First-principles data

According to r2SCAN + harmonic transition-state theory, diffusion of interstitial hydrogen in AuAl2 (purple gold) (Fm-3m, no. 225) (over-barrier hopping only) (remark: not checked against measurements; rough, as the barrier is comparable to kT) has a diffusion isotope effect D_D/D_H (T = 100 °C) of 0.62, a diffusion isotope effect D_D/D_H (T = 400 °C) of 0.69 and a diffusion isotope effect D_D/D_H (T = 800 °C) of 0.70. According to r2SCAN + harmonic transition-state theory, H migration by the interstitial mechanism in CuAl2 (I4/mcm) (no tunneling, direction unspecified) (remark: not checked against measurements; in at least one functional the barrier is too small to resolve; rough, as the barrier is comparable to kT) has a diffusion isotope effect D_D/D_H (T = 100 °C) of 0.55, a diffusion isotope effect D_D/D_H (T = 400 °C) of 0.65 and a diffusion isotope effect D_D/D_H (T = 800 °C) of 0.69. At the r2SCAN + harmonic transition-state theory level, diffusion of interstitial hydrogen in TaC (tantalum monocarbide) (Fm-3m, no. 225) (over-barrier hopping only) (remark: not checked against measurements; most of the impurity would be trapped at vacancies, so a measured diffusivity would be lower) shows a diffusion isotope effect D_D/D_H (T = 100 °C) of 0.30, a diffusion isotope effect D_D/D_H (T = 400 °C) of 0.49 and a diffusion isotope effect D_D/D_H (T = 800 °C) of 0.60. According to r2SCAN + harmonic transition-state theory, diffusion of interstitial hydrogen in IrAl (Pm-3m, no. 221) (over-barrier hopping only) (remark: not checked against measurements; the real crystal is probably full of vacancies, unlike this ideal one; most of the impurity would be trapped at vacancies, so a measured diffusivity would be lower) has a diffusion isotope effect D_D/D_H (T = 100 °C) of 0.92, a diffusion isotope effect D_D/D_H (T = 400 °C) of 0.79 and a diffusion isotope effect D_D/D_H (T = 800 °C) of 0.74. At the r2SCAN + harmonic transition-state theory level, diffusion of interstitial hydrogen in HfN (hafnium mononitride) (Fm-3m, no. 225) (over-barrier hopping only) (remark: not checked against measurements) shows a diffusion isotope effect D_D/D_H (T = 100 °C) of 0.78, a diffusion isotope effect D_D/D_H (T = 400 °C) of 0.80 and a diffusion isotope effect D_D/D_H (T = 800 °C) of 0.76.